Q: What does r2SCAN+rVV10 give for an unsupported 6-cation-layer HfO2 (001) slab cleaved from the monoclinic P21/c phase (1-by-2 cell, both faces clean) (remark: not checked against measurements)?
A: The mean interplanar spacing of cation planes 1 and 2 over both film surfaces, indexed from each surface inwards is 2.610 Å, the mean interplanar spacing of cation planes 2 and 3 over both film surfaces, indexed from each surface inwards is 2.614 Å and the mean interplanar spacing of cation planes 3 and 4 over both film surfaces, indexed from each surface inwards is 2.614 Å.